When a vertical Bi$_2$Te$_2$S/PdS$_2$ heterostructure of monolayers is calculated with r2SCAN+rVV10 with HSE06 band edges (remark: this method failed a lab check: barrier for holes), the valence band discontinuity ΔE$_v$ (positive if higher in PdS$_2$) is -0.566 eV.